First-principles data

ωB97M-V//r²SCAN+rVV10 predicts that the reaction O-H* + Si(OEt)4 → O-Si(OEt)3* + EtOH (first ligand exchange) on amorphous InGaZnO$_{4}$ surface with an OH density of 6.9 nm⁻² (1.16 nm² cell) (remark: not checked against measurements; one patch of a glass that a learned potential made) has a ΔE$_{rxn}$ from the separated reactants to the separated products of -1.14 eV, a reaction energy at the most stable site found, from separated reactants to separated products of -1.19 eV, a reaction energy from separated reactants to adsorbed products, before desorption of -1.80 eV and a product desorption energy of 0.65 eV.
RPBE on rev-vdW-DF2 geometries gives one Nb atom on free-standing monolayer 1H-TaS2 with one S vacancy in the upper face (remark: not checked against measurements; from below, a trap on the path costs more to leave) a through-layer migration barrier for an atom landing on the upper face, relative to its landing site of 2.26 eV and a permeation barrier through the sheet from the lower side, relative to the adsorption site where the atom lands of 2.08 eV.
r²SCAN ΔSCF on r²SCAN+rVV10 geometries gives a surface Rh atom (bonded to 9 Rh, and to N of the adsorbate; 0.1 Å above the adsorbate-free surface's top heavy atom) beside intact adsorbed pyridine on uncovered (111) face of rhodium (coverage 1.01 per nm²) (remark: its lab check passed, but had no case like this) a BE(Rh 3d5/2) relative to the Fermi edge with single-line experimental calibration of 306.99 eV, a rhodium 3d5/2 core-electron binding energy shift (ΔCEBE) from the same level in the substrate of -0.23 eV, an initial-state contribution to the Rh 3d5/2 core-level shift relative to the substrate peak of -0.36 eV and a ΔBE_final(Rh 3d5/2) vs. substrate peak of 0.13 eV.
optB88-vdW//r²SCAN+rVV10 predicts that the reaction RuO4 → RuO3* + O* at a full inhibitor layer of hexanethiol (bound by HexSH → C6H13S* + ½ H2; 5.7 per nm²) on clean (0001) facet of Ru (1.57 nm² cell) (remark: not checked against measurements; other bonds change too; the inhibitors move aside, over an unknown barrier; the top may be a constrained point on the way into the layer) has an apparent barrier (transition state vs. separated reactants) of 0.13 eV and a transition-state energy difference between the inhibited and uninhibited surfaces (inhibited − uninhibited, each at its best site) of 4.69 eV.
ωB97M-V//ωB97X-D3(BJ) predicts that the gas-phase dissociation InMeCl2 → InMeCl + Cl (remark: not checked against measurements) has a bond cleavage energy at 0 K of 3.97 eV.
r²SCAN+rVV10 gives the reaction CoCp2 → Co(C5H5)* + C5H5* (CoCp2 = bis(cyclopentadienyl)cobalt) on clean (111) facet of Cu (0.88 nm² cell) (remark: this method missed its lab check on barriers; a higher saddle may lie on the way; an unconfirmed saddle) an activation energy E$_{a}$ referenced to the adsorbed state of 1.29 eV and an apparent barrier (transition state vs. separated reactants) of 0.15 eV.
HSE06 ΔSCF on r²SCAN+rVV10 geometries predicts that a surface O atom (bonded to Si, and to Si of the adsorbate; accepting an H bond from O; 1.2 Å below the adsorbate-free surface's top heavy atom) beside reacted SiH2 (inserted into a surface Si-O bond) on OH-terminated amorphous SiO$_{2}$ (4.1 OH nm⁻²) (coverage 0.69 per nm²) (remark: its lab check passed, but had no case like this; one small patch, and a learned potential made the glass; the surface is metastable, as it has a lower form; other products may be lower) has an O 1s core ionization energy (relative to the vacuum level of the surface with no adsorbate, calibrated using one experimental peak) of 538.31 eV and an oxygen 1s core-electron binding energy shift (ΔCEBE) from the same level in the substrate of 0.14 eV.
HSE06 ΔSCF on r²SCAN+rVV10 geometries gives a C atom (in C8H10O2Ru; bonded to O and Ru; one of 2 alike) of the adsorbed product of the step Ru(dmbd)(CO)3 → Ru(dmbd)(CO)2* + CO (dmbd = 2,3-dimethylbutadiene) on NH$_{2}$- and NH-covered beta-phase Si$_{3}$N$_{4}$(0001) (6.0 and 6.0 per nm², respectively) (coverage 0.67 per nm²) (remark: not checked against measurements; the product may have lower forms) a core-level C 1s binding-energy shift (relative to C bonded to O and Ru in gaseous Ru(dmbd)(CO)3) of -2.55 eV.
r2SCAN gives rhombohedral LiTaO$_{3}$ (R3c, #161) (LiNbO3-type structure, in tension along [2-1-13], other stresses relaxed) a lowest phonon frequency (of the zone-centre optical modes, negative if imaginary, at 7.5% tensile strain) of 3.99 THz.
ωB97X-D3(BJ) predicts that the transition state of the gas-phase oxidative addition Rh(C2H4)(acac) + CH3CH2I → Rh(C2H4)(C2H5)(acac)I (singlet path; acac: acetylacetonate) has a length of the breaking C–I bond of 2.39 Å, a MBO of the breaking C–I bond of 0.67, a length of the forming Rh–C bond of 2.45 Å, a MBO(Rh···C) for the bond being formed of 0.36, a length of the forming Rh–I bond of 2.58 Å and a MBO(Rh···I) for the bond being formed of 0.73.
PBEsol at r²SCAN's lattice gives the germanium–nitrogen complex (Ge$_\text{Si}$–N$_\text{i}$) in diamond cubic Si (Fd-3m, #227) (charge -1, C1 symmetry, local vibrational mode: the highest of 2, an asymmetric Si-N-Si stretch) a harmonic vibrational frequency (64-site supercell, single k-point) of 1117 cm⁻¹.
scalar-relativistic MP2 predicts that the isolated neutral Ni–Ta diatomic system (lowest electronic state found, relative to the separate atoms) (remark: not checked against measurements; less sure, as one determinant describes the pair poorly) has a V(r = 0.8 Å) of 388.8 eV and a V(r = 0.9 Å) of 222.0 eV.
r²SCAN+rVV10 gives one H2 molecule in amorphous SiOₓ with x = 1.5 (modelled as Si44O66) (at one cell's lowest site, centred 2.94 Å from the nearest atom of the undisturbed glass, closest contact H to O 2.70 Å, at rest) (remark: the glass is a bond-switching model) a net AIM charge on the molecule of 0.01 e, a guest molecule bond length of 0.747 Å, a maximum host-atom displacement of 0.05 Å and a glass strain energy of 0.00 eV.
LAK on r²SCAN geometries gives an O atom (bonded to 2 In and 2 Zn; 2.11 Å from the defect) at an O vacancy holding two H (charge +2; as one H on metal and a hydroxyl; the missing O was bonded to 3 In and 1 Zn; nearest metals Zn at 2.1 Å, In at 2.1 Å, In at 2.2 Å, In at 2.7 Å and Zn at 2.8 Å) in amorphous In-Zn oxide (In:Zn = 1:3) (remark: such values missed their lab check; a learned potential made the glass) a C_Q(¹⁷O) of 2.47 MHz.
r2SCAN predicts that B at the Rh(111)/TaN(0001) coincidence interface with Ta-terminated WC-type TaN (one solute atom per 1.00 nm², matched at 16:13 surface cells, rotated by 13.9°, TaN strained by 1.5% and 1.5%) (remark: this method missed its lab check; an idealized interface, with no sites tried inside the TaN; the host has moments that may be an artifact; the conductor would break within itself first) has a free-surface minus interface segregation energy per solute atom (Rice-Wang, negative = embrittling), with the solute on the Rh fracture surface of -0.07 eV and a change in ideal work of separation per area, solute remaining on the Rh surface of -0.01 J m⁻².
PBE0-D3(BJ)//ωB97X-D3(BJ) predicts that neutral loss of OH on electron ionization of gaseous Ge(OH)$_{4}$ (products: Ge(OH)$_{3}$⁺ + OH + 2 e⁻) (remark: not checked against measurements) has a thermodynamic threshold energy at 0 K of 12.00 eV.